Computed values

| Crystal | Case | Theory | Nearest-neighbour H_ads–Si_surf distance [Å] |
|---|---|---|---|
| atomic H adsorbed on Si-terminated MnP-type RhSi(011) (axes b < a < c) precovered with 15.2 Si per nm² | periodic surface cell of 1.58 square nanometres | rev-vdW-DF2 | 1.50 |